With HISS, we obtain for C at the Ga site near the Si3N4-on-GaN polar-face interfaces (at a depth of 0.5 Å in GaN, measured from interface 1 between its Ga face (0001) and Si3N4) (remark: one site in one model; includes a wider rearrangement of the stack; the same calculation in HSE06 missed its lab check) a (+1/-1) charge transition level above the VBM of GaN of 3.27 eV.

With r2SCAN + a Boltzmann size-effect model, we obtain for CaNiIn4 (Cmcm) ((010) top surface, current in that plane and perpendicular to [100], single crystal with fully diffuse surfaces) (remark: not checked against measurements; its bulk resistivity comes from a calculation that missed its lab check) a 295 K resistivity of a 5 nm-thick film of 28.1 micro-ohm cm, a 295 K resistivity of a 10 nm-thick film of 21.6 micro-ohm cm and a 295 K resistivity of a 20 nm-thick film of 18.1 micro-ohm cm.

Calculations on an N atom (in C9H17N2Zr; bonded to 2 C and Zr; one of 2 alike) of reacted ZrCp(NMe2)3 (split into C9H17FN2Zr (with F from the slab, with no bond to the surface) and C2H6N (on Si)) on α-cristobalite SiO2(101) at a surface fluorine coverage of 4.9 nm⁻² (surface coverage 0.61 nm⁻²) with r2SCAN+rVV10 (remark: other products may be lower) yield a shortest N–C bond length of 1.44 Å, a length of the longest nitrogen–carbon bond of 1.45 Å, a d_N-Zr of 2.06 Å and a height along the surface normal, measured from the adsorbate-free slab's topmost heavy atom of 3.6 Å.

With TASK, we obtain for a near-interface O interstitial at Al2O3 on Al0.25Ga0.75N(0001) (0.9 Å into the amorphous Al2O3 from interface 1, the Ga face, (0001), of Al0.25Ga0.75N against Al2O3, bonded to 3 Al at charge +1, bonded to 3 Al at charge -2) (remark: one site in one model; the defect moves or rebonds away from this site; its depth differs with its charge; the same calculation in HSE06 missed its lab check) a defect effective U parameter centered on charge state 0 of 1.20 eV.

With r2SCAN ΔSCF on HSE06 geometries, we obtain for a Si atom (bonded to 4 O at 1.60 to 1.73 Å; 2.3 Å from the defect's centre; 1.1 Å into the amorphous SiO2 from the Si/SiO2 interface at the channel's lower face) at interstitial H (charge +1; 1.5 Å into the amorphous SiO2 from the Si/SiO2 interface at the channel's lower face) in a stack of HfO2/SiO2/(110) Si heterostructure (remark: atoms' shifts narrowly missed their lab check; one small model of the interface; the frozen core made Si's shifts 12% too large in test molecules; includes this model's interface dipole) a Si 2p XPS chemical shift from the mean binding energy inside the defect-free silicon of 4.48 eV.

With DFT-PBEsol, we obtain for the band of the N-H stretch of weakly hydrogen-bonded NH2 bonded to Hf and Si (the lower in wavenumber of 2 such; one mode per cell) at the reacting site after the step N-H* + HfI4 → N-HfI3* + HI on (0001)-oriented β-Si3N4 with 6.0 NH2 and 6.0 NH surface species per nm² (lateral cell size 1.5 nm²) (remark: the product may have lower forms) an avg. bond length (stretching bonds) of 1.041 Å.

Calculations on an added F atom (bonded to 2 Hf at 2.08 Å with an angle of 142°; 2.7 Å into the monoclinic HfO2(001) from the electrode's outer plane) at F on O's site (2.7 Å into the monoclinic HfO2(001) from the electrode's outer plane) in a stack of (001)-oriented monoclinic HfO2 between (001)-oriented Ti3AlC electrodes with LAK ΔSCF on r2SCAN geometries (remark: atoms' shifts narrowly missed their lab check; one small model of the interface; atoms move off their sites; the stack's own moments are left out; the oxide's binding energies are probably too high) yield a F 1s XPS peak position in binding energy (E_F = 0, calibrated to one measured peak) of 686.10 eV.

With DFT-r2SCAN, we obtain for cleavage fracture along a (111) sheet of F_i defects in cubic Ir (iridium) (Fm-3m) (1 F per 4 primitive in-plane unit cells (planar density 3.91 × 10¹⁴ cm⁻²), electrically neutral cell, fracture plane between layers initially 2.22 Å apart) (remark: r2SCAN probably overstates the clean faces' magnetism) a traction at a rigid opening displacement of 0.25 Å of 12.5 GPa, a traction at a rigid opening displacement of 0.45 Å of 15.4 GPa, a traction at a rigid opening displacement of 0.49 Å of 15.4 GPa, a traction at a rigid opening displacement of 0.65 Å of 14.7 GPa, a traction at a rigid opening displacement of 0.9 Å of 12.0 GPa and a traction at a rigid opening displacement of 2.2 Å of 2.20 GPa.

With DFT-r2SCAN, we obtain for the recoil ejection of In from the surface of bare In0.5Ga0.5As(110) (kick along the outward normal to the In atom, which has 3 In-As bonds to the surface and lies 0.71 Å below the highest atom, 1.46 nm² cell at 0 K) (remark: not checked against measurements) a frozen-geometry removal energy E_rem of neutral In of 5.33 eV.

With LAK on r2SCAN geometries, we obtain for an O atom (bonded to 2 In and 1 Zn at 1.99 to 2.05 Å) in In-Ga-Zn oxide (amorphous, 2:3:1 metal atomic ratio) (sample 4, generated by quenching, no defect introduced) (remark: such values missed their lab check; a learned potential made the glass) a ¹⁷O C_Q of 5.37 MHz.

Calculations on gaseous Hf(vinyl)(NMe2)3 (name: tris(dimethylamido)(vinyl)hafnium) with ωB97X-D3(BJ) yield a distance from central Hf to ligand C of 2.253 Å, a distance from central Hf to ligand N of 2.030 Å, a smallest ∠(C–Hf–N) of 107 °, a largest angle subtended at Hf by C and N of 108 °, a smallest nitrogen–hafnium–nitrogen angle of 111 ° and a largest nitrogen–hafnium–nitrogen bond angle of 112 °.

With optB88-vdW//rev-vdW-DF2, we obtain for bond scission in adsorbed CH3CH(CH3)NCCH3 yielding CH3CH(CH3)NCCH2* + H* on the Ni/Si termination of NiSi(010) (Miller indices for b < a < c) (remark: not checked against measurements) a reaction energy at infinite separation of the adsorbed species of 0.08 eV.

Calculations on the transition state of the gas-phase protolysis Ta(CH3O)3(NH2)2 + NH3 → Ta(CH3O)2(NH2)3 + CH3OH (singlet path) with ωB97X-D3(BJ) yield a length of the forming H–O bond of 1.14 Å and a Mayer bond order of the developing hydrogen–oxygen bond of 0.56.

With HSE06-D3(BJ)//r2SCAN+rVV10, we obtain for the etch step (*Si)2SiI2 → the surface without it + SiI2(g) (SiI2 leaving; once the site has reacted with 1 HI) on Si(111), with one H on each top Si atom (1.15 nm² cell) (remark: r2SCAN+rVV10 missed its lab check on barriers; the saddle may be that of another motion) an activation barrier of 2.49 eV and an effective barrier (largest energy rise from an earlier to a later state along the pathway, including desorption) of 3.37 eV.

Calculations on an In atom (neighbours O at 2.10, 2.20, 2.25 and 2.27 Å; H at 1.78 Å; nearest metal Zn at 2.95 Å; 1.78 Å from the defect) at an O vacancy holding one H (charge -1; as H on metal; the missing O was bonded to 1 In, 1 Ga and 2 Zn; nearest metals Zn at 1.5 Å, Ga at 1.7 Å, Zn at 2.0 Å, In at 2.6 Å and Ga at 3.5 Å) in In-Ga-Zn oxide (amorphous, 1:3:6 metal atomic ratio) with DFT-r2SCAN (remark: not checked against measurements; a learned potential made the glass; metals trap two of the electrons, and in HSE06 such forms are almost never as stable as charge +1; without the cell's charged background, about 0.2 eV higher per unit of positive charge; with the core hole its sign may differ) yield an In 1s XPS binding energy shift (initial-state approximation) referenced to the mean of all In sites in the defect-free film of 0.09 eV and an initial-state In 1s core-level binding energy shift relative to the same atom in the defect-free structure of -0.20 eV.

With ωB97M-V//ωB97X-D3(BJ), we obtain for gaseous GaMe(iPr-amd) (name: (N,N'-diisopropylacetamidinato)(methyl)gallium) (remark: not checked against measurements) an adiabatic ionization energy of 4.96 eV.